Calculated properties

Crystal	Symmetry	Case	Method	Remark	Result	measured
tetragonal GaP (001)	P4_2/mnm	7.7 Å thin film	HSE12s	-	calculated smallest direct gap 2.359 eV	bulk GaP (F-43m): smallest direct gap 2.9 eV (0 K)
Ba2Pd3AgIn4	C222	neutral Ba vacancy, 30-atom cell, from the pure elements	DFT (LDA)	doubtful: it includes the strain energy of another functional's geometry	formation energy 3.76 eV	-